Ca2Pd3Sb4Ti [No. 21], P replacing Sb (site 1 of 3), 1 of 12 replaced; DFT (PBEsol); substitution energy: -0.04 eV